Q: What does HSE give for a pair made of a lanthanum atom occupying a zirconium lattice site and a strontium atom occupying a zirconium lattice site in monoclinic zirconia (remark: the host may rearrange around La_Zr–Sr_Zr(0); the host may rearrange around La_Zr(+2); the host may rearrange around Sr_Zr(+2))?
A: The pairing energy (Fermi level at the host's own trapped hole's level, > 0 is attractive) is 0.17 eV.

Q: What does r2SCAN with HSE06 band edges give for a calcium vacancy in hexagonal calcium zinc oxysulfide (CaZnOS) (space group P6_3mc) (at the chemical potential limit most favorable to the defect)?
A: The defect formation energy of the +4 charge state for E_F at the valence band edge is 0.10 eV, the defect formation energy of the +3 charge state for E_F at the valence band edge is 1.65 eV, the defect formation energy of the +2 charge state for E_F at the valence band edge is 2.26 eV, the defect formation energy of the 0 charge state for E_F at the valence band edge is 5.03 eV, the defect formation energy of the -1 charge state for E_F at the valence band edge is 5.15 eV and the defect formation energy of the -2 charge state for E_F at the valence band edge is 6.46 eV.